Ba2TiNbO6 [Fm-3m]
functional: DFT-PBEsol
formation energy: -3.12 eV/atom

Fe2SiP [Pmc21, #26], spins ferromagnetic
functional: DFT-PBEsol
remark: doubtful: it includes the strain energy of another functional's geometry
formation energy: -0.60 eV/atom

Zr3Mo2WN6 [P3m1, #156]
functional: SevenNet-l3i5 (machine-learned potential)
formation energy: -0.81 eV/atom

orthorhombic barium indium oxide
functional: DFT (LDA)
remark: doubtful: it includes the strain energy of another functional's geometry
formation energy: -2.43 eV/atom

AuCuPtSn [F-43m]
functional: SevenNet-l3i5 (machine-learned potential)
formation energy: -0.13 eV/atom

TiSeTe, nanosheet
functional: PET-OMat-S (machine-learned potential)
formation energy: -0.92 eV/atom

Ba3ZrTi2O9 [Cmmm, #65]
functional: DFT-PBE
formation energy: -3.15 eV/atom

scandium orthoaluminate [R3c, #161]
functional: MS2
remark: doubtful: it includes the strain energy of another functional's geometry
formation energy: -3.46 eV/atom

CaCdZn6S8 [P-42m, #111]
functional: MACE-MPA-0 (machine-learned potential)
formation energy: -0.89 eV/atom

TaSbS5 [Pm, #6]
functional: DFT-PBE
formation energy: -0.38 eV/atom

RuFeSe4 [P2/m, #10]
functional: DFT (r2SCAN)
formation energy: -0.40 eV/atom

Tb2CoGe3 [P6/mmm, #191]
functional: DFT-PBE
formation energy: -0.67 eV/atom

TaNbRe2 [C2/m]
functional: DFT-PBEsol
formation energy: -0.17 eV/atom

Fe2RuPb [Fm-3m, #225]
functional: SevenNet-l3i5 (machine-learned potential)
formation energy: 0.54 eV/atom

HfC [P63mc]
functional: DFT (r2SCAN)
formation energy: -0.63 eV/atom
measured: HfC (Fm-3m): formation enthalpy -218.8 kJ/mol

BaSnHf2O6 [P4/mmm, #123]
functional: DFT (r2SCAN)
remark: doubtful: it includes the strain energy of another functional's geometry
formation energy: -3.18 eV/atom

CdZnSSe [R3m]
functional: DFT (LDA)
remark: doubtful: it includes the strain energy of another functional's geometry
formation energy: -0.63 eV/atom

Cs2PdAs2 [Cmcm, #63]
functional: DFT-PBEsol
formation energy: -0.52 eV/atom

ordered Ga0.5Al0.5P [R3m, #160]
functional: PW91
remark: doubtful: it includes the strain energy of another functional's geometry
formation energy: -0.55 eV/atom

SrHfCu10 [P6/mmm, #191]
functional: SevenNet-l3i5 (machine-learned potential)
formation energy: -0.03 eV/atom

Ag3PTe4 [I-42m, #121]
functional: DFT-PBEsol
formation energy: 0.07 eV/atom

CsRbSnI6 [F-43m, #216]
functional: PBE+D3(BJ)
formation energy: -1.22 eV/atom

AuMn2CoO4 [Pmmm]
functional: DFT (LDA)
remark: doubtful
formation energy: -0.88 eV/atom

W2Re2S3Te5 [Pm, #6]
functional: rev-vdW-DF2
formation energy: -0.19 eV/atom

AlBNP [R3m, #160]
functional: DFT-PBEsol
formation energy: -0.82 eV/atom

AgC12 [P6/mmm, #191]
functional: vdW-DF-cx
remark: doubtful: it relaxed to a cell whose proportions differ from the given one's by over 8%
formation energy: 0.32 eV/atom

NbCd3 [Pm-3m, #221]
functional: PET-OMat-S (machine-learned potential)
formation energy: 0.13 eV/atom

Sr2AuMnGe2 [Pnma, #62]
functional: DFT-PBE
formation energy: -0.42 eV/atom

Ti5V3Si8 [Cmmm, #65]
functional: DFT (r2SCAN)
formation energy: -0.43 eV/atom

Y2Ga3N5 [Immm, #71]
functional: PET-MAD-S 1.6 (machine-learned potential)
formation energy: -0.78 eV/atom

V2ReOsO8 [P21/m]
functional: PBE+U
formation energy: -2.08 eV/atom

gamma-trigermanium tetranitride [Fd-3m, #227]
functional: DFT-PBE
formation energy: 0.07 eV/atom
measured: Ge3N4 (phase not stated): formation enthalpy -65.3 kJ/mol (298 K)